Simulation summary

At the PBE0 level, AlTa2O6 (P42/mnm) shows a formation energy of -2.9 eV per atom.